First-principles data

amorphous In-Zn-O with In:Zn = 2:1, Zn atom (neighbours O at 1.93, 2.04 and 2.11 Å; H at 1.70 Å; nearest metal Zn at 2.73 Å; 1.7 Å from the defect) at an O vacancy holding one H (charge +1; as H on metal; the missing O was bonded to 1 In and 2 Zn; nearest metals Zn at 1.9 Å, In at 1.9 Å, Zn at 2.4 Å, In at 3.4 Å and In at 3.5 Å); r2SCAN (remark: such values missed their lab check; a learned potential made the glass); quadrupole coupling C_Q of ⁶⁷Zn: 19.7 MHz; field-gradient asymmetry η: 0.62
amorphous In-Zn-O with In:Zn = 1:2, Zn atom (bonded to 4 O at 1.90 to 2.06 Å), pristine, quenched model 6; HSE06 on r2SCAN geometries (remark: such values missed their lab check; a learned potential made the glass); quadrupole coupling C_Q of ⁶⁷Zn: 28.5 MHz